First-principles data

We ran HSE06 on interstitial K near the interface of HfO2/SiO2 on Si(001) (model 2) (3.2 Å into the amorphous SiO2 from interface 4, the lower (001) face of Si against SiO2, bonded to 5 O at charge +1) (remark: one site in one model) and found that its net spin magnetic moment in charge state +1 is 0.00 μ_B, its shortest bond length of the K atom, to O, charge state +1 is 2.758 Å and its partial charge of the potassium atom from intrinsic atomic orbitals, charge state +1 is 0.90 e.

We ran PBEsol on r²SCAN geometries on a single interstitial Ir atom in a-TiB2 (seeded in the largest open-volume sites and relaxed, site-averaged) (remark: the same calculation in r2SCAN missed its lab check; a learned potential made the glass; the glass settled further at some sites; an estimate, as the glass settled further at some sites; some hops end in hardly any well; single hops understate the barrier to diffusion) and found that its saddle-point energy of the lowest-barrier hop relative to bulk Ir is 1.06 eV.